Q: What does LAK give for interstitial H in a stack of amorphous HfO2 between TiN(001) electrodes (6.5 Å from the electrode's outer plane at interface 1, in the amorphous HfO2, 8.6×10¹³ per cm²) (remark: one site in one model)?
A: The charge state q(EF = EF,electrode) is -1 e, the ΔN_Bader of the electrode due to the defect (positive for electrons gained) is -0.45 and the qB(H), the net Bader charge is -0.61 e.